With r2SCAN ΔSCF on r2SCAN+rVV10 geometries, we obtain for an N atom (bonded to 2 C, and to Ti of the surface) of intact adsorbed imidazole on clean (100) surface of TiN (surface coverage 0.86 nm⁻²) (remark: its lab check passed, but had no case like this) an initial-state term of ΔEB(N 1s) relative to the substrate line of 1.99 eV.

With CCSD(T)//ωB97X-D3(BJ), we obtain for the reaction AsOI(g) + e⁻ → AsO(g) + I⁻(g) (remark: not checked against measurements) a 0 K thermochemical limit for the reaction of -0.84 eV.

With HSE06 on r2SCAN+rVV10 geometries, we obtain for Ge-doped t-ZrO₂ (P42/nmc, 6.25% Ge on cation sites) (+2% biaxial strain relative to the polar phase's (111) plane, lowest-energy orientation for this phase, one Zr₃₀Ge₂O₆₄ SQS cell) (remark: the same calculation in r2SCAN+rVV10 missed its lab check; the polar phase is strongly distorted; the tetragonal cell is distorted, and is tetragonal only on average) a total energy difference with respect to the Pca2_1 ferroelectric film of -17.3 meV per formula unit.

With spin-polarized r2SCAN+rVV10 on geometries relaxed without spin, we obtain for an orthorhombic (Pca2_1) ZrO₂(111) ferroelectric capacitor with Ti(0001) electrodes at zero bias (6 cation planes thick, hcp Ti strained to fit the film, single domain, polarization counted from cubic fluorite) (remark: the same calculation in r2SCAN+rVV10 missed its lab check; the electrode is strained by up to 7.4%; an electrode reconstructed; an interface reacted; includes any change in the interface's bonding) a change in the interfacial barrier EC − EF on ferroelectric switching (P away from minus toward the electrode) of -0.11 eV.

Calculations on a C atom (in CH2O2; bonded to H and 2 O, and to Si of the surface) of reacted HCOOH (inserted into a surface Si-Si bond) on Si(100)-(2×1), with one Cl on each dimer atom (coverage 0.85 per nm²) with r2SCAN+rVV10 (remark: other products may be lower) yield a C–H bond length of 1.10 Å, a min. C-O bond distance of 1.40 Å, a max. C-O bond distance of 1.42 Å, a C–Si(surf) bond length of 1.90 Å and a z coordinate relative to the highest non-hydrogen atom of the slab without adsorbate of -0.5 Å.

Calculations on direct dissociation of CH* to adsorbed C and adsorbed H over Ir(211) with rev-vdW-DF2 yield a C–H distance in the transition state, breaking bond of 1.51 Å, a magnitude of the TS imaginary frequency with the slab atoms held fixed of 956 cm⁻¹, a transition-state net Bader charge of the adsorbate of -0.43 e and a ZPE correction to Ea,fwd of -0.13 eV.

With HSE06 on r2SCAN geometries, we obtain for an O atom (bonded to 1 In and 2 Ga; 3.10 Å from the defect) at an O vacancy (charge 0; the missing O was bonded to 3 Ga; nearest metals Ga at 1.5 Å, Ga at 1.7 Å, Ga at 2.3 Å, Ga at 3.1 Å and Zn at 3.1 Å) in amorphous oxide with a metal composition of In:Ga:Zn = 1:4:1 (remark: such values missed their lab check; a learned potential made the glass) a ¹⁷O C_Q of 5.85 MHz.

With r2SCAN on r2SCAN+rVV10 geometries, we obtain for an unsupported (1̄11) nanosheet comprising 5 cationic layers of m-ZrO₂ (P21/c) (1 H₂O adsorbed on each surface per 44 Å² cell) (remark: not checked against measurements) an energy above the monoclinic bulk (space group P21/c), with H₂O referenced to the free molecule at 0 K of 177.0 meV per cation.

With r2SCAN + Boltzmann transport with a constant mean free path, we obtain for monoclinic La₂AuP₂O (#12) (r2SCAN-relaxed structure, b < c < a) (remark: this method missed its lab check; its Fermi surface is small, so slight doping could change this greatly; it has a gap, or nearly one, in some functional, so may be no metal; the bands' parts of the mean Hall coefficient nearly cancel, so unequal scattering could change even its sign; so anisotropic that a polycrystal's value can lie far from the mean) an apparent carrier concentration from the magnitude of the mean Hall coefficient at 295 K of 0.0206 ×10²² cm⁻³ and a Hall mobility per nanometre of carrier mean free path (T = 295 K) of 4.97 cm²/Vs.

With rev-vdW-DF2, we obtain for atomic Br adsorbed on Mo(110) a closest Br(ads)–Mo(surf) contact of 2.63 Å.

Calculations on interstitial N (Nᵢ) in wurtzite GaN (#186) (charge +2, spin 1/2, about C1 symmetry, nucleus: Ga with 4 N at 1.89 to 2.05 Å, 2.77 Å from the atom with the most spin) with r2SCAN on HSE06 geometries yield a CQ(⁶⁹Ga) of 65.6 MHz and a ∫(ρ↑ − ρ↓) dV over the atom's Voronoi cell of 0.035 electrons.

Calculations on an H atom (of a hydroxyl; nearest O at 0.971 and 1.97 Å; its O has Zn at 2.07 Å (which has 5 O), In at 2.30 Å (5 O)) at interstitial H (charge -1; as a hydroxyl; nearest metals Zn at 2.4 Å, Ga at 2.4 Å, Zn at 2.5 Å, In at 2.7 Å and In at 2.8 Å) in amorphous InGaZnO4 with LAK on r2SCAN geometries (remark: such values missed their lab check, which had only other elements; a learned potential made the glass; metals trap two of the electrons, and in HSE06 such forms are almost never as stable as charge +1) yield a ²H C_Q of 0.275 MHz and a quadrupole asymmetry parameter η of 0.04.

Calculations on the reaction Ru(dmbd)(CO)3* → Ru(CO)3* + dmbd* on Ru(0001) precovered with 3.8 NH per nm² (1.59 nm² cell, dmbd: 2,3-dimethylbutadiene) with harmonic transition-state theory on rev-vdW-DF2 (remark: this method missed its lab check on clean surfaces' barriers; a lower path may have been missed; only an estimate, as no saddle converged; may be too fast, as any rise to the separated fragments isn't counted) yield a log10 of the forward rate constant in s⁻¹ at 200 °C of -5.7, a log10 of the forward rate constant in s⁻¹ at 300 °C of -2.3, a log10 of the forward rate constant in s⁻¹ at 400 °C of 0.0 and a log10 of the reactive sticking coefficient at 300 °C, neglecting site blocking by the layer of 0.0.

Calculations on 2D SnTe (monolayer, SnS prototype) (under +1% biaxial strain, relaxed from a polar initial structure) with LDA (remark: not checked against measurements) yield a theoretical band-gap energy of 0.57 eV.

With LAK, we obtain for cubic NaAg₂ (#227) (r2SCAN lattice parameters and atomic positions) a ρ₀λ product (constant mean free path approximation) of 13.3 ×10⁻¹⁶ Ω m².

With PBE0-D3(BJ)//ωB97X-D3(BJ), we obtain for the gas-phase dissociation InMeCl2 → InCl2 + CH3 (remark: not checked against measurements) a BDE at 0 K of 2.57 eV.

With r2SCAN+rVV10, we obtain for AlN (wurtzite), Ca content 25% and Ti content 25% of cation sites (zero pressure, one Al₂₄Ca₁₂Ti₁₂N₄₈ SQS, single-domain state) (remark: not checked against measurements) an e33 of 1.81 C/m², an e31 of -0.54 C/m², an e15 of -0.28 C/m² and a clamped-film piezoelectric coefficient e31,f of -1.61 C/m².

Calculations on the model's 12 O atoms bonded to two Hf and one Pt in the monoclinic HfO2(010) in a stack of monoclinic HfO2(010) between Pt(111) electrodes with PBEsol on r2SCAN geometries (remark: atoms' shifts narrowly missed their lab check; one small model of the interface; the shift's zero is unsure by a few tenths of an eV) yield an initial-state ⟨ΔBE⟩ of O 1s vs. the monoclinic HfO₂(010) average at 3–5.5 Å from the metal of 0.20 eV, a lowest value of the initial-state contribution to the O 1s binding energy shift, measured from the mean line in monoclinic HfO₂(010) at a distance of 3 to 5.5 Å from the metal of 0.08 eV and a maximum initial-state O 1s core-level shift relative to the mean line in monoclinic HfO₂(010) at 3 to 5.5 Å from the metal of 0.35 eV.

With r2SCAN+rVV10, we obtain for the reaction RuCpEt(CO)2 → RuC9H10O2* (in which the surface's Si-N bond parts; RuCpEt(CO)2 = dicarbonyl(cyclopentadienyl)(ethyl)ruthenium) on NH₂/NH-terminated amorphous Si₃N₄ (4.3 NH₂/nm², 4.3 NH/nm²) (1.16 nm² surface unit cell) (remark: its edge-sharing tetrahedra may be unusually reactive; one patch of a glass that a learned potential made; the slab has a lower form) a newly formed O-Si bond length in the product of 1.67 Å and a newly formed C-N bond length in the product of 1.34 Å.

With ωB97M-V//ωB97X-D3(BJ), we obtain for the reactant-complex minimum on the gas-phase potential energy surface for Al(CH₃)₃ + HOSiH₂OSiH₂OH → Al(OSiH₂OSiH₂OH)(CH₃)₂ + CH₄ (singlet; path: proton relay through the neighboring OH; second reactant: a molecular model of a pair of neighbouring silanols; surface modeled: silica) (remark: not checked against measurements) a ΔH(298 K) relative to separated reactants of -78.7 kJ mol⁻¹.

With PBE0-D3(BJ)/SMD//B3LYP-D4, we obtain for Ge–F bond cleavage in Ge(OH)₃-F by H2O in aqueous solution (microsolvated by 3 additional waters, in pure water, associative channel) (remark: this method missed its lab check) a Gibbs free energy barrier at 25 °C (largest rise from the reactants or any preceding minimum) of 36.9 kJ mol⁻¹ and a log10 of the per-bond transition state theory rate in s⁻¹ at 25 °C in pure H2O of 6.3.

With DD-PBE0 on HSE06 geometries, we obtain for an oxygen divacancy (VO–VO) in hexagonal La₂O₃ (#164) (charge +1, spin 1/2, on the O site with 6 La at a mean 2.73 Å and the O site with 4 La at a mean 2.39 Å, about Cs symmetry, nucleus: La with 6 O at 2.33 to 2.74 Å, 6.69 Å from the atom with the most spin) a ∫(ρ↑ − ρ↓) dV over the atom's Voronoi cell of 0.081 electrons.

With BEEF-vdW on rev-vdW-DF2 geometries, we obtain for an ordered monolayer of the thiol C6HF5S (R-SH → RS* + ½ H2, R = pentafluorophenyl) on bare (111)-oriented gold surface (areal density 3.43 nm⁻², 2-molecule supercell) (remark: not checked against measurements; without the herringbone reconstruction) a work function of the bare surface of 5.37 eV.

Calculations on an isolated pair of neutral Ar and As atoms (lowest electronic state found, relative to the separate atoms) with scalar-relativistic Hartree-Fock (remark: not checked against measurements) yield an interaction energy at a separation of 1.8 Å of 6.761 eV, an interaction energy at a separation of 2 Å of 4.354 eV, an interaction energy at a separation of 2.2 Å of 3.241 eV, an interaction energy at a separation of 2.4 Å of 1.933 eV, an interaction energy at a separation of 2.6 Å of 1.135 eV and an interaction energy at a separation of 2.8 Å of 0.660 eV.